At the r2SCAN+rVV10 level, an O atom (bonded to C, and to Al of the surface; accepting an H bond from O) of intact adsorbed acetic acid on Al₂O₃(11̄02) (α phase, hydroxylated, terminal OH: 4.1 nm⁻², bridging OH: 4.1 nm⁻²) (surface concentration Γ = 0.82 nm⁻²) (remark: a bond of the surface opens) shows an oxygen–carbon bond length of 1.34 angstrom, an O–Al(surf) bond length of 1.78 angstrom, a H···A hydrogen-bond length (accepted from O) of 2.26 angstrom and a height h above the top non-H atom of the adsorbate-free slab of -0.1 angstrom.

At the r2SCAN+rVV10 level, an O atom (in C5H5MgO3; bonded to C and O; one of 2 alike) of the adsorbed product of the step O-Mg(C5H5)* + O3 → O-Mg(C5H5O3)* (earlier: MgCp2 binds at O-H and loses Cp as CpH) on (111) facet of MgO, hydroxylated to 13.1 bridging OH per nm² (surface concentration Γ = 1.09 nm⁻²) (remark: the product may have lower forms) shows an oxygen–carbon bond length of 1.44 angstrom, a d(O–O) of 1.45 angstrom and a height h above the top non-H atom of the adsorbate-free slab of 4.3 angstrom.

At the r2SCAN+rVV10 level, an O atom (bonded to C and Hf, and to Ru of the surface) of intact adsorbed Hf(MeCp)2Me(OMe) on (2×2)-O_hcp/Ru(0001) at θ_O = 0.25 (surface concentration Γ = 0.57 nm⁻²) (remark: at best metastable, as a reacted form is lower) shows an oxygen–carbon bond length of 1.41 angstrom, an oxygen–hafnium bond length of 2.24 angstrom, an O–Ru(surf) bond length of 2.21 angstrom and a height h above the top non-H atom of the adsorbate-free slab of 1.3 angstrom.

According to r2SCAN+rVV10, an O atom (in C2H5O; bonded to C, and to 2 Hf of the surface) of reacted Si(OEt)4 (split into C6H15O3Si (on Hf and O) and C2H5O (on Hf)) on clean monoclinic HfO₂(001) surface (surface concentration Γ = 0.95 nm⁻²) (remark: the surface is metastable, as it has a lower form; other products may be lower) has an oxygen–carbon bond length of 1.42 angstrom, a length of the shortest bond from oxygen to surface hafnium of 2.03 angstrom, a longest O–Hf bond length to the surface of 2.35 angstrom and a height h above the top non-H atom of the adsorbate-free slab of 0.4 angstrom.

At the r2SCAN+rVV10 level, an O atom (in C5MoO5; bonded to C, and to Ni of the surface; one of 2 alike) of reacted Mo(CO)6 (split into C5MoO5 (on Ni) and CO (on Ni)) on clean (111) surface of nickel (surface concentration Γ = 1.20 nm⁻²) (remark: other products may be lower) shows an oxygen–carbon bond length of 1.22 angstrom, an O–Ni(surf) bond length of 2.07 angstrom and a height h above the top non-H atom of the adsorbate-free slab of 2.1 angstrom.

At the r2SCAN+rVV10 level, an O atom (bonded to C and Hf, and to Ti of the surface; one of 3 alike) of intact adsorbed Hf(OMe)4 on hydroxylated (001) face of anatase-phase TiO₂ bearing 4.7 terminal OH groups per square nanometer (surface concentration Γ = 0.78 nm⁻²) (remark: the real surface's full reconstruction is left out) shows an oxygen–carbon bond length of 1.41 angstrom, an oxygen–hafnium bond length of 2.12 angstrom, an O–Ti(surf) bond length of 2.07 angstrom and a height h above the top non-H atom of the adsorbate-free slab of 0.3 angstrom.

At the r2SCAN+rVV10 level, an O atom (bonded to C and Si, and to Cu of the surface; one of 2 alike) of intact adsorbed SiMe(OMe)3 on clean (111) surface of copper (surface concentration Γ = 1.14 nm⁻²) shows an oxygen–carbon bond length of 1.44 angstrom, an oxygen–silicon bond length of 1.65 angstrom, an O–Cu(surf) bond length of 2.25 angstrom and a height h above the top non-H atom of the adsorbate-free slab of 2.3 angstrom.

According to r2SCAN+rVV10, an O atom (bonded to C and Ti, and to Mo of the surface; one of 4 alike) of intact adsorbed Ti(OMe)4 on clean (110) surface of molybdenum (surface concentration Γ = 0.89 nm⁻²) has an oxygen–carbon bond length of 1.42 angstrom, an oxygen–titanium bond length of 2.00 angstrom, an O–Mo(surf) bond length of 2.14 angstrom and a height h above the top non-H atom of the adsorbate-free slab of 2.3 angstrom.